Simulation summary

Within DFT (LDA), a neutral W vacancy (14-fold site) in WMoCr [P3m1] (36-atom cell) is found to have a DOS within ~0.4 eV of EF of 0.750 states/eV per atom. Within SCAN+rVV10, Se at the Te position (site 3 of 3) in Sc5SiTe5 [P-1] (1 in 15) is found to have a DOS within ~0.4 eV of EF of 0.297 states/eV per atom. Within DFT-PBEsol, Bi2Pd4Sr [P42/mnm] is found to have a DOS within ~0.4 eV of EF of 0.535 states/eV per atom, a Hill shear modulus of 28.79 GPa, a Young's modulus E in the Hill approximation of 78.71 GPa, a C11 of 109.6 GPa, a C12 of 83.61 GPa and a C13 of 90.23 GPa. A neutral V vacancy in VCu5Al2 [Pmmm] (32-atom cell) was studied in r2SCAN+rVV10, where its DOS within ~0.4 eV of EF equals 0.341 states/eV per atom, its spin polarisation in the vicinity of the Fermi level equals 5.76 %, its total spin magnetic moment of the cell equals 2.663 μB and its maximum atom-resolved spin moment equals 2.115 μB. Within DFT-PBEsol, Mn at the Mg position (13-fold site) in Ag4YMg6 [P-6m2] (1 in 18) is found to have a DOS within ~0.4 eV of EF of 0.471 states/eV per atom, a spin polarisation in the vicinity of the Fermi level of -8.91 %, a total spin magnetic moment of the cell of 4.187 μB and a maximum atom-resolved spin moment of 4.033 μB. Within DFT-HSE06, Ca at the Hf position in hafnium disilicide (HfSi2) [C2/c] (1 in 10) is found to have a DOS within ~0.4 eV of EF of 0.155 states/eV per atom. Ca at the Mg position (site 1 of 5) in In3PdMg12 [P4/mmm] (8.33% Ca) was studied in DFT-r2SCAN, where its DOS within ~0.4 eV of EF equals 0.399 states/eV per atom. Al10NiMo [R-3] was studied in HSEsol, where its DOS within ~0.4 eV of EF equals 0.384 states/eV per atom. Within DFT-HSE06, Bi substituting for Pd (site 2 of 2) in TiAl3-type Pd3In [I4/mmm] (1 in 24) is found to have a DOS within ~0.4 eV of EF of 0.289 states/eV per atom. Within DFT-r2SCAN, Al6Ag3TaTi2 [I4mm] is found to have a DOS within ~0.4 eV of EF of 0.582 states/eV per atom. Cu substituting for Ni (4-fold site) in La2RuNi3Si4 [P-4m2] (16.7% Cu) was studied in DFT-r2SCAN, where its DOS within ~0.4 eV of EF equals 0.497 states/eV per atom. Ca2Pd6Ga [C2/m] was studied in HSEsol, where its DOS within ~0.4 eV of EF equals 0.265 states/eV per atom. Si substituting for Ni in Ni3In [P63/mmc] (1 in 18) was studied in DFT-r2SCAN, where its DOS within ~0.4 eV of EF equals 0.862 states/eV per atom and its maximum atom-resolved spin moment equals 0.000 μB. Nb5Te4 [I4/m] was studied in rev-vdW-DF2, where its DOS within ~0.4 eV of EF equals 0.643 states/eV per atom. Zr2PS2 [R-3m] was studied in rev-vdW-DF2, where its DOS within ~0.4 eV of EF equals 0.347 states/eV per atom. Within DFT-r2SCAN, Ru4LaB4 [P42/n] is found to have a DOS within ~0.4 eV of EF of 0.505 states/eV per atom. Within DFT-r2SCAN, neutral antisite Pd on the Sn sublattice in SnPd4 [Fdd2] (30-atom cell) is found to have a DOS within ~0.4 eV of EF of 0.718 states/eV per atom. Pb at the S position (site 1 of 3) in Cu2C3S3 [P-1] (1 in 12) was studied in N12, where its DOS within ~0.4 eV of EF equals 0.202 states/eV per atom. Within DFT (LDA), a neutral Pt vacancy in CrB-type PtHf (24-atom cell) is found to have a DOS within ~0.4 eV of EF of 0.596 states/eV per atom. Zn4AuCa5 [P4/mmm] was studied in HLE17, where its DOS within ~0.4 eV of EF equals 0.731 states/eV per atom. Within DFT-HSE06, Mo at the W position in WNb3C4 [R-3m] (1 in 4) is found to have a DOS within ~0.4 eV of EF of 0.299 states/eV per atom. Zr8In2C3N3 [P-3m1] was studied in DFT-PBEsol, where its DOS within ~0.4 eV of EF equals 0.265 states/eV per atom. A neutral Ti vacancy in TiVN [P3m1] (27-atom cell) was studied in BEEF-vdW, where its DOS within ~0.4 eV of EF equals 0.672 states/eV per atom. Within DFT-r2SCAN, a neutral Ta vacancy (site 1 of 2) in Ta2SnPtSe8 [P3m1] (36-atom cell) is found to have a DOS within ~0.4 eV of EF of 0.336 states/eV per atom. Ga10AgLa2 [C2/m] was studied in WC, where its DOS within ~0.4 eV of EF equals 0.315 states/eV per atom. Within DFT-HSE06, a neutral C vacancy (site 2 of 4) in ordered W1.5Mo0.5C [P2/m] (36-atom cell) is found to have a DOS within ~0.4 eV of EF of 0.399 states/eV per atom. Neutral antisite Ba on the Ag sublattice (site 2 of 3) in BiSn3Ag4Ba2 [P-4m2] (30-atom cell) was studied in DFT-r2SCAN, where its DOS within ~0.4 eV of EF equals 0.449 states/eV per atom. Within DFT-HSE06, a neutral P vacancy in IrMgP [Pnma] (24-atom cell) is found to have a DOS within ~0.4 eV of EF of 0.186 states/eV per atom. Within DFT-PBEsol, a neutral Hf vacancy in ordered Hf0.25Zr0.75Sb0.5P0.5 [P3m1] (32-atom cell) is found to have a DOS within ~0.4 eV of EF of 0.475 states/eV per atom. Within rVV10, Se at the P position in ordered Hf0.5Zr0.5As0.5P0.5 [P-6m2] (1 in 8) is found to have a DOS within ~0.4 eV of EF of 0.299 states/eV per atom. Within HISS, WTiTaZrC4 [Cm] is found to have a DOS within ~0.4 eV of EF of 0.263 states/eV per atom. Within HISS, a neutral Y-on-Al antisite in YNb2Al4 [I4/mmm] (28-atom cell) (remark: doubtful: the average over energy may be far from the value at the Fermi level itself, and can even change the other way) is found to have a DOS within ~0.4 eV of EF of 0.416 states/eV per atom.